Simulation summary

Ag3 In1 Zn1 in P$\bar{1}$ by DFT (r2SCAN) => Ag 4d orbital occupancy per atom 9.8, normalized first moment of the occupied Ag 4d projected density of states about E$_F$ -5.25 eV, Zn 3d orbital occupancy per atom 10, normalized first moment of the occupied Zn 3d projected density of states about E$_F$ -7.94 eV, In 5s orbital occupancy per atom 1.4, normalized first moment of the occupied In 5s projected density of states about E$_F$ -6.00 eV